- β-Ga2O3 [C2/m], interstitial N, neutral, 1 unpaired electron, 1e20 defects/cm³, averaged over directions: HSE06 (partly with r2SCAN force constants) + T-matrix and Boltzmann transport (remark: the same calculation in r2SCAN missed its lab check; leaves out scattering by the defect's spin or reorientation) lattice thermal conductivity at 300 K (free paths limited by boundaries to 20 nm) 5.12 W/(m K), lattice thermal conductivity at 300 K (free paths limited by boundaries to 100 nm) 8.02 W/(m K), lattice thermal conductivity at 300 K (free paths limited by boundaries to 1000 nm) 12.0 W/(m K)
- 3C-SiC [F-43m], I on C's site, charge +1, no free-carrier scattering, 1e20 defects/cm³: HSE06 (partly with r2SCAN force constants) + T-matrix and Boltzmann transport (remark: the same calculation in r2SCAN missed its lab check on dopants that give free carriers; may not be converged in the phonon mesh; from a small supercell, whose images affect the defect strongly) lattice thermal conductivity at 300 K (with only the defect's mass change) 194 W/(m K)
- wurtzite ZnO [P63mc], Pb on Zn's site, neutral, 1e20 defects/cm³: PBEsol (partly with r2SCAN force constants) + T-matrix and Boltzmann transport (remark: the same calculation in r2SCAN missed its lab check) lattice thermal conductivity at 300 K (perpendicular to c) 23.1 W/(m K), lattice thermal conductivity at 300 K (along c) 27.2 W/(m K)
- rhombohedral indium gallium zinc oxide [R3m], gadolinium atom occupying a gallium lattice site (Gd_Ga), ordered structure, neutral defect, directionally averaged: r2SCAN + T-matrix and Boltzmann transport (remark: this method missed its lab check; the real, disordered material conducts heat much less well) lattice thermal conductivity at 300 K (1e17 defects/cm³) 24.0 W/(m K), lattice thermal conductivity at 300 K (1e18 defects/cm³) 23.9 W/(m K), lattice thermal conductivity at 300 K (1e19 defects/cm³) 23.1 W/(m K), lattice thermal conductivity at 300 K (1e20 defects/cm³) 19.1 W/(m K), lattice thermal conductivity at 300 K (1e21 defects/cm³) 11.6 W/(m K)
- zincblende GeSi, cadmium atom occupying a silicon lattice site (Cd_Si), ordered model, q = -2, without phonon-carrier scattering: r2SCAN + T-matrix and Boltzmann transport (remark: this method missed its lab check on dopants that give free carriers; the real, disordered material conducts heat much less well) lattice thermal conductivity at 300 K (1e17 defects/cm³) 126 W/(m K), lattice thermal conductivity at 300 K (1e18 defects/cm³) 114 W/(m K), lattice thermal conductivity at 300 K (1e19 defects/cm³) 82.6 W/(m K), lattice thermal conductivity at 300 K (1e20 defects/cm³) 40.3 W/(m K), lattice thermal conductivity at 300 K (1e21 defects/cm³) 15.0 W/(m K)